* (110) tetragonal Au5 Hf3 surface (space group #123), 4.9 Å film: r²SCAN+rVV10 work function φ 4.40 eV
* KPbBi (space group P63mc), (10-10) surface, 8.1 Å film: GGA-PBEsol work function φ 3.60 eV
* (11$\bar{2}$0) hexagonal B4 Ca1 Sc1 surface (space group #191), 9.5 Å film: SCAN+rVV10 work function φ 3.14 eV
* (110) half-Heusler TaCoSn surface (space group #216), 10.4 Å film: r²SCAN work function φ 4.51 eV
* ZrPd2Au (space group I4/mmm), (100) surface, 4.0 Å film: r²SCAN work function φ 4.59 eV
* (001) cubic Au1 Zn1 surface (space group #198), 10.0 Å film: HISS+SOC work function φ 4.72 eV
* PdCu2 (space group I4/mmm), (001) surface, 4.5 Å film: GGA-PBEsol (remark: doubtful) work function φ 4.58 eV
* (101) tetragonal N2 Te1 U2 surface (space group #139), 7.3 Å film: r²SCAN work function φ 2.36 eV